DFT results

formula  case  functional  remark  result
6-layer stack of BN in Ab Bc Ab Bc Ab Bc stacking  sites lettered from the bottom, anions in capitals  LDA  not checked against measurements; the LDA lacks long-range dispersion  interlayer binding energy per van der Waals gap 10.30 meV/Å^2
5-layer stack of InSe in AbbA CaaC AbbA CaaC AbbA stacking  sites lettered from the bottom, anions in capitals  r2SCAN+rVV10  not checked against measurements  interlayer binding energy per van der Waals gap 14.89 meV/Å^2; electrostatic potential step Δφ across the slab (vacuum above minus below) 0.0 mV; 2D sheet polarization normal to the plane (positive toward the top) 0.000 pC/m
a parallel bilayer of HfS2 on GaS sliding from AbbA BcA to AbbA CaB stacking  sites lettered from the bottom, anions in capitals, strained to a common lattice  rev-vdW-DF2  not checked against measurements; sensitive to the choice of valence shells  interlayer binding energy (in AbbA BcA stacking) 17.38 meV/Å²; sliding barrier (out of AbbA BcA stacking) 18.83 meV per unit cell; sliding barrier per area (out of AbbA BcA stacking) 1.669 meV/Å²; sliding barrier (out of AbbA CaB stacking) 7.20 meV per unit cell; peak interlayer shear stress (out of AbbA BcA stacking) 350 MPa
5-layer stack of MoS2 in AbA BcB CbC BcB CaC stacking  sites lettered from the bottom, anions in capitals  LDA  not checked against measurements; the LDA lacks long-range dispersion  interlayer binding energy per van der Waals gap 12.72 meV/Å^2
bilayer of α-In2Se3-type In2S3 (fourfold side down) sliding from AbBcA BcCaB to AbBcA CaAbC stacking  sites lettered from the bottom, anions in capitals  optB86b-vdW  not checked against measurements; rough, as the gap is nearly or fully closed; a layer's own planes slip at some shifts, so it may keep its form only by symmetry; sensitive to the choice of valence shells  interlayer binding energy (in AbBcA BcCaB stacking) 19.76 meV/Å²; peak interlayer shear stress (out of AbBcA BcCaB stacking) 400 MPa
an antiparallel bilayer of MoSe2 sliding from AbA BaB to AbA CbC stacking  sites lettered from the bottom, anions in capitals  optB86b-vdW  not checked against measurements; sensitive to the choice of valence shells  areal interlayer binding energy with AbA BaB stacking order 25.22 meV/Å^2; sliding energy barrier from AbA BaB stacking 26.91 meV per unit cell; sliding energy barrier per unit area from AbA BaB stacking 2.869 meV/Å^2; activation barrier E_a along the sliding path from AbA CbC stacking 4.60 meV per unit cell; peak shear stress between the layers on leaving the AbA BaB registry 606 MPa
bilayer of MoSSe (S-Mo-Se from the bottom) on WSe2 sliding from AbA BcB to AbA CaC stacking  sites lettered from the bottom, anions in capitals, strained to a common lattice  optB86b-vdW  not checked against measurements; sensitive to the choice of valence shells  interlayer binding energy (in AbA BcB stacking) 25.62 meV/Å²; sliding barrier (out of AbA BcB stacking) 20.99 meV per unit cell; sliding barrier per area (out of AbA BcB stacking) 2.280 meV/Å²; sliding energy barrier from AbA CaC stacking 12.75 meV per unit cell; peak interlayer shear stress (out of AbA BcB stacking) 581 MPa
a 5-layer stack of WSe2 in AbA BcB AbA BaB AcA stacking  sites lettered from the bottom, anions in capitals  r2SCAN+rVV10  not checked against measurements  interlayer binding energy per van der Waals gap 22.04 meV/Å^2; electrostatic potential step Δφ across the slab (vacuum above minus below) -47.2 mV; 2D sheet polarization normal to the plane (positive toward the top) -0.418 pC/m
trilayer WSe2–MoSe2–WSe2 stacked AbA–BcB–AbA from the bottom up  sites lettered from the bottom, anions in capitals, strained to a common lattice  LDA  not checked against measurements; the LDA lacks long-range dispersion  interlayer binding energy per van der Waals gap 12.89 meV/Å^2
3-layer stack of MoSi2N4 in AbBcBbA BaAcAaB AbBcBbA stacking  sites lettered from the bottom, anions in capitals  r2SCAN+rVV10  not checked against measurements  interlayer binding energy per van der Waals gap 29.36 meV/Å^2; electrostatic potential step Δφ across the slab (vacuum above minus below) 0.0 mV; 2D sheet polarization normal to the plane (positive toward the top) 0.000 pC/m
a stack of α-In2Se3-type Ga2Se3 (fourfold side up), α-In2Se3-type Ga2Se3 (fourfold side down) and α-In2Se3-type Ga2Se3 (fourfold side down) (bottom to top) in AcBbA BcCaB CaAbC stacking  sites lettered from the bottom, anions in capitals  optB86b-vdW  not checked against measurements; rough, as the gap is nearly or fully closed  interlayer binding energy per van der Waals gap 19.65 meV/Å^2; electrostatic potential step Δφ across the slab (vacuum above minus below) -737.7 mV; 2D sheet polarization normal to the plane (positive toward the top) -6.532 pC/m
WS2(bottom)/MoS2(middle)/WS2(top) trilayer in AbA CaC AbA registry  sites lettered from the bottom, anions in capitals, strained to a common lattice  LDA  not checked against measurements; the LDA lacks long-range dispersion  interlayer binding energy per van der Waals gap 12.36 meV/Å^2
a 5-layer stack of WS2 in AbA CaC BcB CbC BaB stacking  sites lettered from the bottom, anions in capitals  LDA  not checked against measurements; the LDA lacks long-range dispersion  interlayer binding energy per van der Waals gap 12.23 meV/Å^2
a bilayer of α-In2Se3 (fourfold side down) on α-In2Se3 (fourfold side up) sliding from AcBbA BcCaB to AcBbA CaAbC stacking  at +1% biaxial strain, sites lettered from the bottom, anions in capitals  LDA  not checked against measurements; a layer's own planes slip at some shifts, so it may keep its form only by symmetry; the LDA lacks long-range dispersion  interlayer adhesion energy 10.32 meV/Å^2
parallel bilayer of GaSe-type AlTe on InSe sliding from AbbA BccB to AbbA CaaC stacking  sites lettered from the bottom, anions in capitals, strained to a common lattice  rev-vdW-DF2  not checked against measurements; sensitive to the choice of valence shells  interlayer binding energy (in AbbA BccB stacking) 16.14 meV/Å²; sliding barrier (out of AbbA BccB stacking) 19.66 meV per unit cell; sliding barrier per area (out of AbbA BccB stacking) 1.376 meV/Å²; sliding barrier (out of AbbA CaaC stacking) 18.69 meV per unit cell; peak interlayer shear stress (out of AbbA BccB stacking) 291 MPa
parallel bilayer of CdI2-type PbCl2 on InSe sliding from AbbA BcA to AbbA CaB stacking  sites lettered from the bottom, anions in capitals, strained to a common lattice  optB86b-vdW  not checked against measurements; sensitive to the choice of valence shells  interlayer binding energy (in AbbA CaB stacking) 16.09 meV/Å²; sliding barrier (out of AbbA CaB stacking) 23.34 meV per unit cell; sliding barrier per area (out of AbbA CaB stacking) 1.615 meV/Å²; sliding barrier (out of AbbA BcA stacking) 15.51 meV per unit cell; peak interlayer shear stress (out of AbbA CaB stacking) 334 MPa